Computed values

| Compound | Space group | Case | Theory | Remark | Result |
|---|---|---|---|---|---|
| YRuB₂ | Pnma, orthorhombic | r²SCAN geometry, b < a < c setting | PBEsol + Boltzmann transport with a constant mean free path | the same calculation in r2SCAN missed its lab check | ordinary weak-field Hall coefficient at 295 K (negative if electron-like) (field along a) 2.37 ×10⁻¹⁰ m³/C; ordinary weak-field Hall coefficient at 295 K (negative if electron-like) (field along b) 4.52 ×10⁻¹⁰ m³/C; ordinary weak-field Hall coefficient at 295 K (negative if electron-like) (field along c) 3.29 ×10⁻¹⁰ m³/C; ordinary weak-field Hall coefficient at 295 K (negative if electron-like) (averaged over directions) 3.39 ×10⁻¹⁰ m³/C |
| MoCo₂B₄ | Immm, orthorhombic | r²SCAN geometry, a < b < c setting | r2SCAN + Boltzmann transport with a constant mean free path | this method missed its lab check; a component's sign depends on the scattering that is assumed | ordinary weak-field Hall coefficient at 295 K (negative if electron-like) (field along a) -1.08 ×10⁻¹⁰ m³/C; ordinary weak-field Hall coefficient at 295 K (negative if electron-like) (field along b) -2.01 ×10⁻¹⁰ m³/C; ordinary weak-field Hall coefficient at 295 K (negative if electron-like) (field along c) -1.02 ×10⁻¹⁰ m³/C; ordinary weak-field Hall coefficient at 295 K (negative if electron-like) (averaged over directions) -1.37 ×10⁻¹⁰ m³/C |
| AuCu3-type LaPb₃ | - | - | RPBE + Boltzmann transport with electron-phonon scattering | the same calculation in r2SCAN missed its lab check on Hall coefficients for a constant mean free path; may not be converged | ordinary weak-field Hall coefficient at 295 K (negative if electron-like) 0.022 ×10⁻¹⁰ m³/C |
| Re₂SbO₆ | C2/c, monoclinic | crystal structure from r²SCAN, cell edges b, c, a in order of increasing length | r2SCAN + Boltzmann transport with a constant mean free path | this method missed its lab check; so anisotropic that a polycrystal's value can lie far from the mean; numerically unsure, as it hardly conducts in one direction | ordinary weak-field Hall coefficient at 295 K (negative if electron-like) (averaged over directions) -7.04 ×10⁻¹⁰ m³/C |